Formula  Case  Theory  Remark  Result
amorphous HfO2 with 6.7 F per nm²  MoCl5 adsorbed on a full inhibitor layer of butanethiol (bound by BuSH + F* → C4H9S* + HF; 4.2 per nm²), 1.19 nm² cell  transition-state theory on HSE06-D3(BJ)//r2SCAN+rVV10  not checked against measurements; one patch of a glass that a learned potential made; the slab has a lower form; with estimated vibrations  Arrhenius E_des for intact molecular desorption at 400 °C 0.65 eV; base-10 logarithm of the rate constant for desorption of the intact molecule in s⁻¹ at 250 °C 10.2; base-10 logarithm of the rate constant for desorption of the intact molecule in s⁻¹ at 400 °C 11.7; base-10 logarithm of the rate constant for desorption of the intact molecule in s⁻¹ at 550 °C 12.5
bare ruthenium(0001)  HfCl4 adsorbed on a full inhibitor layer of (dimethylamino)dimethyl(3,3,3-trifluoropropyl)silane (bound by SiMe2(C2H4CF3)(NMe2) → SiC7H15NF3* + ½ H2; 1.9 per nm²), less one molecule per cell,, surface cell area 1.57 nm², p = 10 Pa  transition-state theory on rev-vdW-DF2//r2SCAN+rVV10  not checked against measurements; with estimated vibrations  log10 of the equilibrium fractional coverage by the intact molecule at 250 °C, ignoring reactions 0.0
bare copper(110)  reaction Ru(tmm)(CO)3 → Ru(tmm)(CO)2* + CO* (Ru(tmm)(CO)3 = tricarbonyl(trimethylenemethane)ruthenium) at a full inhibitor layer of aniline (bound by aniline → C6H6N* + ½ H2; 3.7 per nm²), 1.08 nm² of surface per supercell  optB88-vdW//r2SCAN+rVV10  not checked against measurements  reaction energy with the products still adsorbed, referenced to the separated reactants -0.18 eV
TiN(111) surface with 1 ML of F at the lattice positions of the next N layer  MoOCl4 adsorbed, 0.93 nm² of surface per supercell  RPBE//r2SCAN+rVV10  not checked against measurements; includes a rearrangement of the surface  molecular adsorption energy (negative if bound) 0.50 eV
amorphous SiO2 with a methylated surface, used as a model of SiOCH, having 2.8 Si-CH3 and 1.4 OH per square nanometer  reaction O-H* + NiCp2 → O-Ni(C5H5)* + CpH (NiCp2 = bis(cyclopentadienyl)nickel) at a full inhibitor layer of (dimethylamino)trimethylsilane (bound by SiMe3(NMe2) + H* → SiC3H9* + C2H7N; 0.7 per nm²), surface cell area 1.45 nm², p = 10 Pa  transition-state theory on r2SCAN+rVV10  not checked against measurements; one patch of a glass that a learned potential made; the slab may have a lower form; with estimated vibrations  Ea(from adsorbed state, 250 °C) in the Arrhenius rate law 1.43 eV; log10 of the frequency factor for reaction of the adsorbed molecule in s⁻¹ at 250 °C 11.7; log10 of the surface reaction rate constant relative to the adsorbed state, k in s⁻¹, T = 250 °C -2.1; log10(k_−1/s⁻¹) for the reverse step at 250 °C 6.6; Ea for desorption of the gaseous product (Arrhenius, 250 °C) 0.59 eV; log10 of the pre-exponential of the product desorption step in s⁻¹ at 250 °C 16.8
bare tungsten(110)  reaction C8H10N* + H2 → PhNMe2 + H* at a full inhibitor layer of N,N-dimethylaniline (bound by PhNMe2 → C8H10N* + ½ H2; 2.0 per nm²), surface cell area 1.48 nm², p = 10 Pa  transition-state theory on rev-vdW-DF2//r2SCAN+rVV10  r2SCAN+rVV10 missed its lab check on layers' densities and losses; other bonds change too  log10(k_−1/s⁻¹) for the reverse step at 250 °C -1.5; Ea for desorption of the gaseous product (Arrhenius, 250 °C) 3.07 eV; log10(k_des/s⁻¹) of the gaseous product at 250 °C -8.7
non-crystalline Si3N4 with areal densities of 4.3 F and 4.3 NH per square nanometre  reaction Ru(dmbd)(CO)3 → RuC9H10O3* (in which the surface's Si-N bond parts; Ru(dmbd)(CO)3 = tricarbonyl(2,3-dimethylbutadiene)ruthenium), surface cell area 1.16 nm², p = 10 Pa  transition-state theory on optB88-vdW//r2SCAN+rVV10  r2SCAN+rVV10 missed its lab check on sticking probabilities; its edge-sharing tetrahedra may be unusually reactive; one patch of a glass that a learned potential made; the product can fall back, so it assumes a further step that takes 1 s; the slab has a lower form; with estimated vibrations  common logarithm of the net per-site reaction rate in s⁻¹ at 150 °C, competition from other reactions ignored -16.3; common logarithm of the net per-site reaction rate in s⁻¹ at 250 °C, competition from other reactions ignored -13.7; common logarithm of the net per-site reaction rate in s⁻¹ at 350 °C, competition from other reactions ignored -12.1; common logarithm of the net per-site reaction rate in s⁻¹ at 450 °C, competition from other reactions ignored -12.2